Simulation summary

We ran OFR2 on MoSnW [I4/mmm] and found that its density of states N(E) averaged over approximately EF ± 0.4 eV is 0.387 states/eV per atom.
We ran r²SCAN+rVV10 on niobium at the zirconium position (NbZr) (4-fold site) in AlNi₄Zr₅ [P4/m] (1 in 15) and found that its density of states N(E) averaged over approximately EF ± 0.4 eV is 0.731 states/eV per atom.
When TeTi₃ [Pm3̄n] is calculated with PBEsol, the density of states N(E) averaged over approximately EF ± 0.4 eV is 1.346 states/eV per atom.
When a neutral nickel vacancy defect (VNi) (site 1 of 4) in InNi₈Sc₃ [R3m] (36-atom cell) is calculated with PBEsol (remark: doubtful: it relaxed to a cell whose proportions differ from the given one's by over 8%), the density of states N(E) averaged over approximately EF ± 0.4 eV is 0.823 states/eV per atom.
When molybdenum at the silicon position (MoSi) in SiTa₂ [I4/mcm] (1 in 8) is calculated with r²SCAN, the density of states N(E) averaged over approximately EF ± 0.4 eV is 0.661 states/eV per atom.
We ran PBEsol on silver at the nickel position (AgNi) (site 3 of 4) in MoNi₉Ti₂ [P4/mmm] (1 in 36) and found that its density of states N(E) averaged over approximately EF ± 0.4 eV is 1.178 states/eV per atom, its spin polarisation in the vicinity of the Fermi level is 4.47 %, its total spin moment per cell is 2.274 μB and its largest local spin magnetic moment μ_spin is 0.196 μB.
We ran rVV10 on MoS₃SeTa [Pmc2₁] and found that its density of states N(E) averaged over approximately EF ± 0.4 eV is 0.500 states/eV per atom.
We ran r²SCAN on niobium at the tungsten position (NbW) (7-fold site) in MoO₈W₂ [Amm2] (1 in 6) and found that its density of states N(E) averaged over approximately EF ± 0.4 eV is 0.217 states/eV per atom.
When a neutral tellurium vacancy defect (VTe) (site 2 of 3) in Hf₂Te₆Ti [P3̄m1] (36-atom cell) is calculated with rVV10, the density of states N(E) averaged over approximately EF ± 0.4 eV is 0.484 states/eV per atom.
We ran HSE06 on Li substituting for Cu in MgCuO2 [Cmme] (1 in 8) (remark: doubtful: the cells may differ in a second way, such as a distortion that only some of them made, so their differences needn't come from the stated change) and found that its density of states N(E) averaged over approximately EF ± 0.4 eV is 0.078 states/eV per atom.
We ran r²SCAN+SOC on a neutral hydrogen interstitial (Hᵢ) in Ge₄Ir₃La₂Rh [P4̄m2] (30-atom cell) and found that its density of states N(E) averaged over approximately EF ± 0.4 eV is 0.488 states/eV per atom.
When B₂Ir₅Mg₂Ti [P4/mbm] is calculated with PBEsol (remark: doubtful), the density of states N(E) averaged over approximately EF ± 0.4 eV is 0.233 states/eV per atom.
We ran HSE06 on CoGe₂Ti [P4/nmm] and found that its density of states N(E) averaged over approximately EF ± 0.4 eV is 0.393 states/eV per atom.
We ran BEEF-vdW on lead at the tin position (PbSn) (next to 2 Ge and 2 Sn) in ordered Sn₀.₂₅Ge₀.₇₅ [P1̄] (1 in 8) and found that its density of states N(E) averaged over approximately EF ± 0.4 eV is 0.088 states/eV per atom.
We ran r²SCAN on antimony at the selenium position (SbSe) (site 2 of 4) in HfSeTe [Pm] (1 in 8) and found that its density of states N(E) averaged over approximately EF ± 0.4 eV is 0.197 states/eV per atom.
We ran HSE06 on a neutral hafnium antisite on the aluminum site (HfAl) (site 1 of 2) in Al₃Hf₂Zr₂ [Cmmm] (28-atom cell) and found that its density of states N(E) averaged over approximately EF ± 0.4 eV is 0.520 states/eV per atom.